Within GLLB-SC, Ca2MgHgN2I2 (Cmm2) (remark: doubtful) is found to have a harmonic mean of the directional hole effective masses of 2.359 m_0.
Within mBJ, CSi2O6 (C222) is found to have a me* of 0.60 m_0.
Within r2SCAN, Li5PS4Cl2 (Amm2) (+0.75% uniaxial strain along [010]) is found to have a harmonic mean of the directional hole effective masses of 1.550 m_0.
ZrTi3O8 (Pm) was studied in PBE, where its average volume per atom equals 18.0 Å³/atom.
Within MACE-MPA-0 (machine-learned potential), Sn3Ge4Si3 (Cm) is found to have a bulk modulus K of 60 GPa.
Within GFN1-xTB (tight binding), Sn2Ge5C (P3m1) is found to have an average volume per atom of 22.4 Å³/atom.
Within PBE, La2AgZn (P4/mmm) is found to have an average volume per atom of 27.3 Å³/atom.
CsRbSnF6 (P-3m1) (P-3m1 order with 100% unlike pairs) was studied in MS2 (remark: doubtful: it includes the strain energy of another functional's geometry), where its formation enthalpy equals -2.79 eV per atom.
An atomically thin sheet of MoSTe was studied in r2SCAN (remark: doubtful), where its conduction band minimum below the vacuum level equals 5.00 eV.
AgCrS2 (R3m) (spins ferromagnetic) was studied in PBE, where its magnetic moment per atom equals 0.75 Bohr magnetons per atom.
Within r2SCAN, CuPt-type GaAs0.5Sb0.5 (+3% uniaxial strain along [0001], other dimensions held) is found to have an E(ε) − E(0) of 8.588 meV/atom and a uniaxial stress σ (positive in tension) of 3.600 GPa.
Within PBEsol, C36 Laves phase TiCo2 (-1% uniaxial strain along [0001]) is found to have a density of states N(E) averaged over approximately EF ± 0.4 eV of 1.362 states/eV per atom, a degree of spin polarisation around EF of -10.03 %, a highest spin moment of any atom of 0.426 Bohr magnetons, an E(ε) − E(0) of 1.169 meV/atom and a uniaxial stress σ (positive in tension) of -3.342 GPa.
Within r²SCAN+D3(BJ), beta-MgCl2 (P-3m1) (+1.5% biaxial strain in the (0001) plane) is found to have a me* of 0.38 m_0.
Sr2CoSe3O9 (P-1) was studied in PBE+U, where its formation enthalpy equals -2.00 eV per atom.
TaNbGa6 (P4/mmm) (+3% biaxial strain in the (001) plane, other dimensions held) was studied in PBEsol, where its density of states N(E) averaged over approximately EF ± 0.2 eV equals 0.196 states/eV per atom, its E(ε) − E(0) equals 28.90 meV/atom and its mean in-plane stress (negative in compression) equals 9.307 GPa.
WPdSi (Pnma) (+2% biaxial strain in the (001) plane) was studied in PBE, where its average volume per atom equals 15.1 Å³/atom.
Mn2InB2 (Cmmm) was studied in LDA, where its density of states N(E) averaged over approximately EF ± 0.2 eV equals 0.752 states/eV per atom.
CaTa2O6 (P42/mnm) was studied in r2SCAN, where its harmonic mean of the directional hole effective masses equals 2.460 m_0.
Within HSE06@PBE, Na2SrSnO4 (P-6m2) (+1.6% uniaxial strain along [0001], other dimensions held) is found to have a theoretical Eg^dir of 2.493 eV.
Within PBEsol, MnFePd2 (P4/mmm) (remark: not the ground state; doubtful: it includes the strain energy of another functional's geometry) is found to have a formation enthalpy of 0.01 eV per atom.
Within PBEsol, SiGe9 (Imm2) (-1% biaxial strain in the (100) plane) is found to have an E(ε) − E(0) of 2.393 meV/atom and a mean in-plane stress (negative in compression) of -1.681 GPa.
Within rev-vdW-DF2, CuGeAl2Te5 (P3m1) is found to have an average volume per atom of 25.4 Å³/atom.
Within PBE, SrBaZr2O6 (P4/mmm) is found to have a ρ of 5.619 g cm⁻³, an average distance from each atom to its closest neighbor of 2.275 Å, a length of lattice vector a of 5.949 Å, a unit cell dimension c of 4.204 Å and a ⟨d⟩ from the Zr site to its 6 NNs of 2.103 Å.
Within HSE06@PBE, AgHg2GaS4 (Pmn21) is found to have a theoretical electronic band gap of 1.28 eV.